Computed values

Crystal & Space group & Functional & Colour CIELAB (L*) & Colour CIELAB (a*) & Colour CIELAB (b*) & Colour CIELAB (C*) \\
\hline
monoclinic NiPdSi2 & P21/m, monoclinic & r2SCAN meta-GGA & 75 & 0.00 & -1 & 1 \\
VMo2O6 & P42/mnm & r2SCAN+U & 43 & 6 & -7 & 9 \\